First-principles data

| compound | system | functional | remark | O 1s core-level shift (CLS) from the mean O binding energy in the pristine film [eV] |
|---|---|---|---|---|
| amorphous InGaZnO4 | O atom (neighbours Ga at 1.89 Å (which has 4 O), Zn at 1.96 Å (5 O), In at 2.14 Å (4 O), Zn at 2.16 Å (5 O); 2.71 Å from the defect) at interstitial H (charge -1; as H on metal; nearest metals Zn at 1.8 Å, In at 2.0 Å, Ga at 2.8 Å, Ga at 3.1 Å and In at 3.2 Å) | LAK ΔSCF on r2SCAN geometries | not checked against measurements; a learned potential made the glass; usually not the lowest form at this charge; without the cell's charged background, about 0.2 eV higher per unit of positive charge | 0.01 |